Computed values

Calculations on SnNi8La3 [R3m] with r²SCAN yield a 11 component of the elastic stiffness tensor in Voigt notation of 154 GPa, a 12 component of the elastic stiffness tensor in Voigt notation of 96.3 GPa, a 13 component of the elastic stiffness tensor in Voigt notation of 86.7 GPa, a 33 component of the elastic stiffness tensor in Voigt notation of 179 GPa, a 44 component of the elastic stiffness tensor in Voigt notation of 24.6 GPa and a 14 component of the elastic stiffness tensor in Voigt notation of -2.8 GPa.
Calculations on Zr2BaF10 [C2/c] with r²SCAN yield a 46 component of the elastic stiffness tensor in Voigt notation of -6.5 GPa.